Simulation summary

formula; case; method; distance of the oxygen atom from its nominal lattice position [Å]
zinc-blende GaSb; O-for-Sb substitution, defect charge -1, O relaxes away from the ideal site; DFT (r2SCAN); 0.81